Calculated properties

With r2SCAN, we obtain for Sc5Zr4 in I4/mmm, no. 139 a ρλ product along the least favorable axis of 30.7 ×10⁻¹⁶ Ω m².

Calculations on Zr3Co2CuAl3 in P-62m, no. 189 with r2SCAN yield a ρλ product along the least favorable axis of 120 ×10⁻¹⁶ Ω m².

With r2SCAN+U, we obtain for Sr3AgFe2O8 in Pmm2 a ρλ product along the least favorable axis of 101 ×10⁻¹⁶ Ω m².

Calculations on Ti12ZnAl3 in P4/mmm, no. 123 with r2SCAN yield a ρλ product along the least favorable axis of 19.4 ×10⁻¹⁶ Ω m².

With r2SCAN, we obtain for Ti2PdAl in Cmmm, no. 65 a ρλ product along the least favorable axis of 22.0 ×10⁻¹⁶ Ω m².

Calculations on Y2Ru3Sn5 in Ibam, no. 72 with r2SCAN yield a ρλ product along the least favorable axis of 126 ×10⁻¹⁶ Ω m².

Calculations on ordered Hf0.25Zr0.75Sb in R3, no. 146 with r2SCAN yield a ρλ product along the least favorable axis of 20.2 ×10⁻¹⁶ Ω m².

With r2SCAN, we obtain for Cu3InCr8S16 in R3m, no. 160 a ρλ product along the least favorable axis of 134 ×10⁻¹⁶ Ω m² and a current spin polarization of 96 %.